DFT results

With r²SCAN-L, we obtain for Pt2 V1 in I4/mmm a computed E_gap of 0.00 eV.